Computed values

r2SCAN+rVV10 gives a shorted capacitor of polar (Pca21) Hf0.5Zr0.5O2 (111) between Ir(111) electrodes (6 cation planes thick, ordered alloy, fcc Ir strained to fit the film, abrupt single-domain model, polarization counted from cubic fluorite, with 1 O removed for each outermost cation at its top interface, polarized away from the top interface, at the interface that the polarization points toward) (remark: not checked against measurements) an areal number density of film Hf to electrode Ir contacts of 13.3 per nm², a minimum d(Hf–Ir) across the interface (film Hf, electrode Ir) of 2.92 Å and a mean contact distance between the film's hafnium and the electrode's iridium atoms of 3.25 Å.